We ran HSE06 with spin–orbit coupling on mobile electrons in Rb4H4Te2O10·10H2O [P-1] and found that its highest power factor over relaxation time (300 K) is 3.5 ×10¹⁰ W/(m K² s), its highest power factor over relaxation time (600 K) is 8.4 ×10¹⁰ W/(m K² s) and its highest power factor over relaxation time (900 K) is 12 ×10¹⁰ W/(m K² s).